Al replacing Si at the (131) twin boundary in C54-phase TiSi2 (0.73 nm² of boundary area per solute atom, cell axes in order of increasing length a, b, c) was studied in r²SCAN (remark: not checked against measurements), where its E_seg at the most stable segregation site, relative to a substitutional site in bulk TiSi2 (negative if bound) equals -0.21 eV.